| crystal | symmetry | case | theory | ΔE_f [eV] |
|---|---|---|---|---|
| Rb2PdPtO4 | Pm | neutral Rb vacancy (next to 6 O and 3 Pt), 32-atom cell, from the pure elements | r²SCAN | 3.55 |